Simulation summary

La5Si2Te (Fmmm), neutral Te-on-Si antisite (site 1 of 2), 32-atom cell by LDA => electronic DOS in a window of about ±0.4 eV centered on the Fermi energy 1.119 states/eV per atom
SnGe2 (I-4m2) by r2SCAN => electronic DOS in a window of about ±0.2 eV centered on the Fermi energy 0.029 states/eV per atom
Ni2SmSi2 (I4/mmm) by N12 => electronic DOS in a window of about ±0.2 eV centered on the Fermi energy 1.871 states/eV per atom, near-EF spin polarization 59.00 %, maximum atom-resolved spin moment 5.346 μB
MnPdSrGe2 (I-4m2), neutral Pd-on-Ge antisite, 25-atom cell, from the pure elements by PBEsol => formation energy E_f 0.8 eV